DFT results

With r2SCAN meta-GGA, we obtain for the η-Cu$_{2}$In (21$\bar{3}$0) surface (P6$_{3}$/mmc) (top layer half a plane of Cu, then CuIn) a directionally averaged tensile surface stress of 1.9 N/m. Calculations on the MgBeO$_{2}$ (010) surface (Pna2$_{1}$) (top layer O, then MgBe, from the bulk band edges) with HSE06 hybrid DFT yield an electron affinity of 0.54 eV. With r²SCAN+rVV10, we obtain for the CdAlSbSe (11$\bar{2}$0) surface (R3m) (top layer CdAlSbSe, then CdAlSbSe) a directionally averaged tensile surface stress of 0.4 N/m. Calculations on Ga on Si's site next to N on Si's site in diamond cubic Si (Fd-3m) with HSE06 hybrid DFT yield a pairing energy (energy cost of separating the pair) for Fermi energy at the valence band edge of 1.28 eV, a pairing energy (energy cost of separating the pair) for Fermi energy at mid-gap of 1.18 eV, a pairing energy (energy cost of separating the pair) for Fermi energy at the conduction band edge of 0.39 eV and a pairing energy (energy cost of separating the pair) for neutral defects of 1.75 eV. With r²SCAN+rVV10, we obtain for SnNbF7 (P21/m) an energy per unit area required to peel a layer from the bulk of 29.7 meV Å⁻², an E$_{exf}$ of 81 meV/atom and an E$_{exf}$ (unrelaxed layer) of 51.8 meV Å⁻². With r²SCAN with HSE06 band edges, we obtain for C on the S site in Al$_{2}$CS (P$\bar{4}$m2) a no. of unpaired e⁻ (charge 0) of 2 and a no. of unpaired e⁻ (charge -1) of 1. With r2SCAN meta-GGA, we obtain for Be2GeSiN4 (I-4) a first-neighbor distance r(Si–N) of 1.75 Å, a first-neighbor distance r(Be–N) of 1.76 Å and a first-neighbor distance r(Ge–N) of 1.85 Å. With r2SCAN meta-GGA, we obtain for a dilute Ga solute in MnCoGe (Pnma) (remark: it replaces Ge; with a chemical potential of 0.0 eV for the replaced atom) a heat of solution ΔH$_{sol}$ from the pure element of 0.26 eV. Calculations on BiMoS (C2/m) with r²SCAN+rVV10 yield a formation energy per atom of -0.44 eV per atom. Calculations on the CrV$_{3}$Se$_{6}$ (2$\bar{1}$1) surface (P$\bar{1}$) (top layer 3 Se, then CrV$_{3}$) with r2SCAN meta-GGA yield an on-site magnetic moment μ of the outermost Cr atoms of 3.40 μ_B. Calculations on Se on As's site in CaGa2As2 (P63/mmc) (in the growth that favours it most) with r²SCAN with HSE06 band edges yield a defect formation energy ΔH$_{D}$,q (q = +1, E$_{F}$ = E$_{V}$) of 1.65 eV. With r2SCAN meta-GGA, we obtain for the La$_{10}$S$_{19}$ (001) surface (P4$_{2}$/n) (top layer 2 S, then S, from the bulk band edges) a valence band maximum below the vacuum level of 5.59 eV. Calculations on Te on the Cd site in Ag$_{2}$CdSiTe$_{4}$ (I$\bar{4}$2m) with HSE06 hybrid DFT (remark: further charges may be stable) yield a (2-/0) level relative to the valence band maximum of 1.01 eV and a (2-/0) level's depth below the conduction band minimum of 0.10 eV. With r2SCAN meta-GGA, we obtain for the ZrV$_{2}$Ga$_{4}$ (101) surface (I4/mmm) (top layer 2 Ga, then V) a vertical relaxation of surface gallium (negative towards the centre of the slab) of 0.00 Å. With r2SCAN meta-GGA, we obtain for the (001) surface of TiCo2B4 (Immm) (ending in Co over B) a γ$_{surf}$ of 2.89 J/m2. With r²SCAN with HSE06 band edges, we obtain for Sc on the Sr site in SrSc$_{2}$F$_{8}$ (C2/m) (at the chemical potential limit most favorable to the defect) (remark: further charges may be stable) a formation energy (E$_{F}$ = E$_{g}$/2) of -1.17 eV.